Calculated properties

[BEEF-vdW] Bi3In4S8Sb (space group R-3m, No. 166): DOS near EF (about ±0.4 eV) = 0.164 states/eV per atom